First-principles data

*Zr(C2H5)Cl3 + *H → *ZrCl3 + *C2H6 on ZrAl3(110) (D0₂₃, Al-terminated)
functional: rev-vdW-DF2
remark: this method puts whole depositions too far uphill
reaction energy at infinite separation of the adsorbed species: 0.27 eV

interstitial O2 molecule in a-GaZnO with Ga:Zn = 1:1, adjacent to a void, where the 0 charge state is a spin-triplet O2 molecule with one O coordinated to Zn at 2.33 Å and the other to no cation
functional: DD-PBE0
remark: a learned potential made the glass; not checked against measurements, and a related check on crystals missed; one site in one model; includes a lasting rearrangement of the glass
(0/2-) transition level below the conduction band: 1.67 eV
(-/2-) double acceptor level below the conduction band: 1.37 eV

gas-phase ligand exchange via proton transfer Ti(CH3)Cl3 + HN(CH3)2 → Ti(N(CH3)2)(CH3)Cl2 + HCl
functional: ωB97X-D3(BJ)
reaction entropy change ΔS at 298 K and a pressure of 1 bar: -8.1 J/(mol K)
ΣZPE(products) − ΣZPE(reactants): -13.1 kJ/mol

F_O in a-InGaZnO4, O position with first-shell Ga at 1.83, 1.85 Å and Zn at 1.96 Å in the undefected host, EF at the CB minimum, (1/2)F2 and (1/2)O2 as energy references
functional: HSE06
remark: a learned potential made the glass; not checked against measurements; one site in one model; includes a lasting rearrangement of the glass
formation energy in charge state +1: -0.25 eV

(NH2 + H)/GaN(10-10) at a coverage of one NH2 on each surface Ga and one H on each surface N, reaction NH2* + MeOH → OMe* + NH3 (surface group's replacement), slab area 0.99 nm² per cell
functional: RPBE//r²SCAN+rVV10
remark: not checked against measurements
barrier height ΔE‡ referenced to the adsorbed reactant state: 1.20 eV
E(TS) − E(separated reactants): 1.09 eV
backward activation energy from the adsorbed product complex: 1.20 eV

gas-phase protolysis Sc(N(CH3)2)3 + HBr → Sc(N(CH3)2)2Br + HN(CH3)2
functional: PW6B95-D3(BJ)//ωB97X-D3(BJ)
remark: the same calculation in ωB97M-V missed its lab check on transition metals' reaction enthalpies
H(products) − H(reactants) at 298 K: -134.2 kJ/mol

O interstitial defect near the interface between SiO2 and the underlying Si3N4, 0.5 Å from interface 2 in a-SiO2, bonded to 2 Si for q = +2 and to 2 Si for q = -2
functional: TASK
remark: one site in one model; shallow levels aren't counted; includes a wider rearrangement of the stack; its depth differs with its charge
stable defect charge at EF − EV = 0, with EV that of a-Si3N4: 1 e
defect charge state with the Fermi level at the conduction band edge of amorphous Si3N4: -2 e

SiO2(101) (α-cristobalite, 4.9 NH2/nm²), band of the Hf-N stretch of N bonded to two C and Hf (mixed with the rock of NH2 bonded to Hf and Si; the lower in wavenumber of 2 such; one mode per cell) at the reacting site after the step N-H* + Hf(NEtMe)4 → N-Hf(NEtMe)3* + HNEtMe, supercell cross-section 1.6 nm²
functional: r²SCAN+rVV10
remark: such values missed their lab check in r2SCAN+rVV10; one of several forms of this termination; the product may have lower forms; less sure, as it couples to atoms that were held
harmonic vibrational wavenumber ν̃: 520 cm^-1